Sc2ZrO (Cmmm)
functional: r2SCAN
Sc–O nearest-neighbor distance: 2.17 angstrom
Zr–O nearest-neighbor distance: 2.42 angstrom